{"formula": "clean Ru(0001) vs. a-Si3N4, σ(NH2) = 4.3 nm⁻², σ(NH) = 4.3 nm⁻²", "case": "initial uptake of bis(ethylcyclopentadienyl)ruthenium after the inhibitor benzaldehyde (100 Pa; a full layer wherever it stays), precursor pressure of 10 Pa", "xc": "transition-state theory on rev-vdW-DF2//r2SCAN+rVV10 (no better than guessing on published processes)", "remark": "this method missed its lab check on sticking probabilities; first steps on ideal surfaces, not a film's selectivity; one patch of a glass that a learned potential made; the slab has a lower form; this approach missed its lab check on selectivity; uptake on Ru(0001) is rough; uptake on Si3N4 is rough", "log10 of the ratio of the uptake rate on Ru(0001) to that on Si3N4 at 150 °C": 6.5, "log10 of the ratio of the uptake rate on Ru(0001) to that on Si3N4 at 250 °C": 5.2, "log10 of the ratio of the uptake rate on Ru(0001) to that on Si3N4 at 350 °C": 4.4}